When carbon (space group Fd-3m) (uniaxial tension along [100] superimposed on a constant hydrostatic pressure of 4 GPa, other stress components relaxed, stress and strain relative to the hydrostatic state) is calculated with r2SCAN, the ρv² of the slowest elastic wave at 20% elongation is 199.7 GPa, the ρv² of the slowest elastic wave at 27.5% elongation is 68.6 GPa and the ρv² of the slowest elastic wave at 30% elongation is 29.4 GPa.
We ran ωB97M-V//ωB97X-D3(BJ) on the gas-phase ion-pair formation e⁻ + AuMe2(PMe3) → AuMe2⁻ + PMe3⁺ + e⁻ (remark: not checked against measurements) and found that its thermochemical threshold E_th(0 K) is 6.19 eV.
When the reaction Al(iPr-amd)(C2H5)* → Al(C2H5)* + iPr-amd* on Al-terminated θ-CuAl2(001) (iPr-amd: N,N'-diisopropylacetamidinate) is calculated with optB88-vdW//rev-vdW-DF2 (remark: this method puts whole depositions too far uphill), the reaction energy E_rxn, non-interacting separate adsorbates is 0.25 eV.
When the SiCl3N(C(CH3)(NCH3))(CH3) fragment on Ni–Si-terminated NiSi (111) is calculated with rev-vdW-DF2 (remark: a lower, chelated state may have been missed), the minimum adsorbate–surface N–Si distance is 1.98 Å, the minimum adsorbate–surface C–Si distance is 2.04 Å, the d_max(C-N) within the adsorbate is 1.53 Å, the d_C–C of the adsorbed species is 1.53 Å, the r(N–Si) within the adsorbate is 1.72 Å and the d_max(Si-Cl) within the adsorbate is 2.06 Å.
We ran r2SCAN+rVV10 on gadolinium-doped Hf0.5Zr0.5O2, antipolar orthorhombic phase (Pbca), 18.8% of cation sites doped, 4.69% of oxygen sites vacant as compensation (zero pressure, one Hf13Zr13Gd6O61 SQS) (remark: not checked against measurements; the polar phase is strongly distorted; a more distorted form of the stress-free polar phase is lower; the antipolar phase is strongly distorted; a more distorted form of the stress-free antipolar phase is lower) and found that its ΔE vs. Pca2_1 is -29.8 meV per formula unit.
When P on Si's site next to a vacancy of C in 4H-SiC (space group P63mc) (4H polytype, charge 0, spin 1/2, on the quasi-cubic site of C and the quasi-cubic site of Si, about Cs symmetry, nucleus: C with 4 Si at 1.87 to 1.89 Å, 1.89 Å from the atom with the most spin, mean of 2 alike) is calculated with HSE06, the isotropic ¹³C hyperfine coupling constant is 19.5 MHz, the dipolar part of the ¹³C hyperfine interaction, (A∥ − A_iso)/2 is 3.60 MHz, the N↑ − N↓ in the atom's Voronoi cell is 0.039 electrons, the integrated s spin density inside the atomic PAW sphere is 0.003 electrons and the site-projected net spin of p character (PAW sphere) is 0.015 electrons.
When an H atom (neighbours Zn at 1.60 Å (which has 3 O), Zn at 1.76 Å (3 O); nearest O at 2.64 and 2.67 Å) at an O vacancy holding one H (charge -1; as H on metal; the missing O was bonded to 1 In, 1 Ga and 2 Zn; nearest metals Zn at 1.8 Å, In at 2.0 Å, Ga at 2.2 Å, Zn at 2.3 Å and In at 3.4 Å) in amorphous InGaZnO4 (cooled at 270 K/ps) is calculated with r2SCAN (remark: such values missed their lab check, which had only other elements; a learned potential made the glass; it may ionize in a larger cell; metals trap two of the electrons, and in HSE06 such forms are almost never as stable as charge +1; includes a lasting rearrangement of the glass), the ²H quadrupole coupling constant C_Q is 0.048 MHz and the quadrupolar asymmetry is 0.81.
When InGaZnO4 in the R3m structure with 6.25% H occupancy of the O positions (dopant density 3.1×10²¹ cm⁻³) (crystal with Ga and Zn in separate layers, periodic array of neutral dopants, site beside 1 Ga and 3 Zn, at the undoped r2SCAN lattice, no spin-orbit coupling) is calculated with r2SCAN (remark: not checked against measurements), the E_v(doped) − E_v(undoped) for the lowest sublevel of the split edge is -0.300 eV, the spectral weight of the lowest VBM-derived level is 57 %, the energy of the second-lowest VBM-derived level in the doped crystal relative to the undoped VBM is 5.552 eV and the share of the valence-band-edge spectral weight in the second-lowest split level is 7 %.
When the gas-phase reaction GeCl3(NMe2) → GeCl2(NMe2) + Cl is calculated with a collision-limit estimate on PBE0-D3(BJ) (remark: not checked against measurements), the upper limit of log10 k∞ (k∞ in s⁻¹) at 200 °C is -22.2, the upper limit of log10 k∞ (k∞ in s⁻¹) at 300 °C is -15.3 and the upper limit of log10 k∞ (k∞ in s⁻¹) at 400 °C is -10.5.
We ran PBE0-D3(BJ)//ωB97X-D3(BJ) on the gas-phase dissociative ionization e⁻ + SiMeEt → SiEt⁺ + CH3 + 2 e⁻ (remark: not checked against measurements) and found that its thermochemical threshold E_th(0 K) is 9.87 eV.
When gaseous RhO2 is calculated with ωB97M-V//PBE0-D3(BJ), the ground-state spin multiplicity (2S+1) is 2.
We ran ωB97M-V/SMD//B3LYP-D4 with no outer waters on aqueous [SnCl4(OH)2]²⁻ (octahedral, singlet) and found that its HOMO energy level (E_HOMO) is -9.598 eV, its energy of the lowest unoccupied molecular orbital (which may be diffuse) is 0.177 eV, its solvation energy ΔE_solv in implicit solvent is -723.9 kJ/mol and its electric dipole moment μ (centre-of-mass origin) is 1.88 D.
We ran r2SCAN on a Ga atom (bonded to 5 O; 3.71 Å from the defect) at an O vacancy holding one H (charge -1; as H on metal; the missing O was bonded to 1 In and 2 Ga; nearest metals Ga at 1.9 Å, Ga at 2.0 Å, In at 2.2 Å, In at 3.1 Å and Ga at 3.2 Å) in a-In-Ga-O (cation ratio In:Ga = 1:1) (remark: not checked against measurements; a learned potential made the glass; it may ionize in a larger cell; metals trap two of the electrons, and in HSE06 such forms are almost never as stable as charge +1; without the cell's charged background, about 0.2 eV higher per unit of positive charge; with the core hole its sign may differ) and found that its initial-state Ga 1s binding energy relative to the average for gallium in the defect-free film is -0.08 eV and its initial-state Ga 1s core-level binding energy shift relative to the same atom in the defect-free structure is 0.03 eV.
When dissociation of adsorbed AlClI2 into AlI2* and Cl* on Al-terminated Al3Ta(110) is calculated with harmonic transition-state theory on RPBE//rev-vdW-DF2 (remark: no saddle was found on the path), the base-10 logarithm of the forward reaction rate constant in s⁻¹ at 200 °C is 10.3, the base-10 logarithm of the forward reaction rate constant in s⁻¹ at 300 °C is 11.0, the base-10 logarithm of the forward reaction rate constant in s⁻¹ at 400 °C is 11.4, the log10 of the reverse rate constant in s⁻¹ at 300 °C, per site at unit coverages is 13.1 and the log10 of the reactive sticking coefficient at 300 °C is 0.0.
We ran r2SCAN+rVV10//rev-vdW-DF2 on the reaction Co(iPr-dad)2(g) + Al(C2H5)3(g) → CoAl(s) + 9 C2H4(g) + 4 HCN(g) + 7/2 H2(g) (iPr-dad: 1,4-diisopropyl-1,4-diazabutadiene) (remark: this method missed its lab check, putting depositions too far uphill) and found that its electronic reaction energy ΔE_r is 14.08 eV, its reaction Gibbs energy at 200 °C with all gaseous species at partial pressures of 1 bar is 1.99 eV, its reaction Gibbs energy at 300 °C with all gaseous species at partial pressures of 1 bar is -0.18 eV and its reaction Gibbs energy at 400 °C with all gaseous species at partial pressures of 1 bar is -2.34 eV.
We ran rev-vdW-DF2 on atomic N on the mixed Co/Si-terminated CoSi(100) surface (remark: this method missed its lab check) and found that its ΔE_form (ref. NH3(g) and H2(g)) is 0.79 eV.